According to SevenNet-0 (machine-learned potential), MgAl (P2/m) (+0.5% uniaxial strain along [001]) has an energy relative to the unstrained structure of 0.034 meV per atom and a tension-positive uniaxial stress of 0.108 GPa.
At the PBEsol+D3(BJ) level, rhombohedral ordered MgSn0.5Si0.5O3 (R3) (-1.5% biaxial strain in the (0001) plane) shows an energy relative to the unstrained structure of 6.573 meV per atom and a half-trace of the in-plane stress tensor (compression negative) of -7.218 GPa.
At the r²SCAN+D3(BJ) level, orthorhombic Al3As2Sb (Imm2) (-1% biaxial strain in the (001) plane) shows an energy relative to the unstrained structure of 1.821 meV per atom and a half-trace of the in-plane stress tensor (compression negative) of -1.148 GPa.
According to PBEsol+D3(BJ), α-LiFeO2-type lithium indium oxide (+1.5% biaxial strain in the (001) plane) has an energy relative to the unstrained structure of 4.345 meV per atom and a half-trace of the in-plane stress tensor (compression negative) of 3.757 GPa.